First-principles data

- AlGa₂N₃ [Cmcm, orthorhombic]: LDA electron effective mass 0.21 electron masses